Calculated properties

Calculations on gaseous Mo(acac)⁻ (quintet, anion of: (acetylacetonato)molybdenum) with B2GP-PLYP-D3(BJ)//ωB97X-D3(BJ) (remark: a ground state's spin is unsure) yield an Eel(septet) − Eel(quintet) of 0.03 eV.